Computed values

crystal & symmetry & system & theory & remark & formation energy from the elements [eV per atom] & measured \\
\hline
orthorhombic BaO3Sr2 & Immm & - & DFT (r2SCAN) & - & -2.88 & - \\
rhombohedral BiF6Rb & R-3 & - & r2SCAN+SOC & - & -2.33 & - \\
hexagonal Cd3S2Te & P63mc & - & hybrid DFT (HSE06) & - & -0.68 & - \\
K2SBr5Cl & I4mm & - & PBEsol+D3(BJ) & - & -1.33 & - \\
Co3Ag2PdSb6 & R-3 & - & PET-OMat-S (machine-learned potential) & - & -0.12 & - \\
monoclinic Te2V & - & nanosheet, layer number N = 1 & r2SCAN+D3(BJ) & - & -0.33 & - \\
orthorhombic BCuSSe & I212121 & - & DFT (r2SCAN) & - & -0.32 & - \\
monoclinic AsClMgO4Pb & C2/c & - & DFT-PBEsol & - & -1.53 & - \\
trigonal F6FeLiRa & P312 & - & hybrid DFT (HSE06) & - & -3.23 & - \\
Na9Ag3Sb4O16 & P2 & - & DFT-PBEsol & - & -1.42 & - \\
cubic MoNb2V & F-43m & - & PET-OMat-S (machine-learned potential) & - & 0.00 & - \\
orthorhombic Ba2CaS3 & Immm & - & PET-MAD-S 1.6+D3(BJ) (machine-learned potential) & - & -2.51 & - \\
tetragonal CdO & I4/mcm & - & DFT-PBEsol & - & -0.98 & CdO (monteponite, Fm-3m): formation enthalpy -61.7 kcal/mol (298 K) \\
orthorhombic As3B4In4P2Sb3 & Fmm2 & - & DFT-PBEsol & - & 0.20 & - \\
rhombohedral BiO6SbY2 & R3 & - & WC & doubtful: it includes the strain energy of another functional's geometry & -2.42 & - \\
tetragonal BaScZn2 & P4/mmm & - & DFT (r2SCAN) & - & -0.23 & - \\
orthorhombic FeMnNi2 & Pmmm & - & DFT (r2SCAN) & not the ground state; doubtful: it includes the strain energy of another functional's geometry & -0.03 & - \\
rhombohedral AlBa2Pt & R3m & - & PET-MAD-S 1.6 (machine-learned potential) & - & -0.73 & - \\
orthorhombic Cu2S2SeSn & Cmc21 & - & DFT-PBEsol & - & -0.33 & - \\
monoclinic As4BaF16Sr & C2/m & - & SevenNet-l3i5+D3(BJ) (machine-learned potential) & - & -2.63 & - \\
rhombohedral CuPd2Sn4 & R-3m & - & PET-OMAD-S (machine-learned potential) & - & -0.35 & - \\
rhombohedral AsHgP & R3m & - & DFT (r2SCAN) & - & 0.04 & - \\
Cu2HgGeTe4 & Pmn21 & - & DFT-PBEsol & - & -0.05 & - \\
tetragonal Pt8Ta & I4/mmm & - & DFT (r2SCAN) & - & -0.44 & - \\
PdAu2In & I-4m2 & - & OFR2 & doubtful: it includes the strain energy of another functional's geometry & -0.28 & - \\
GaO & Immm & - & MACE-MPA-0 (machine-learned potential) & - & -1.67 & - \\
V3Se2S2 & Cm & - & DFT-PBEsol & - & -0.94 & - \\
BaInGe & P3m1 & - & hybrid DFT (HSE06) & doubtful: it includes the strain energy of another functional's geometry & -0.53 & - \\
Li3TaO4 & I-43m & - & DFT (LDA) & doubtful: it includes the strain energy of another functional's geometry & -2.88 & - \\
Fe2P-type GePt2 & P-62m & - & PET-OMat-S (machine-learned potential) & - & -0.35 & - \\
Ca2ScCuO6 & Fm-3m & - & hybrid DFT (HSE06) & doubtful: it includes the strain energy of another functional's geometry & -1.94 & - \\
orthorhombic Ba5N6SrTa2 & Amm2 & - & DFT-PBEsol & - & -0.91 & - \\